Calculated properties

With LDA (VWN), we obtain for silver indium telluride (AgInTe₂) in R3̄m (fixed AgBiTe₂ cell) (remark: doubtful) a near-Fermi-level density of states (DOS, window half-width ≈ 0.2 eV) of 0.571 states/eV per atom.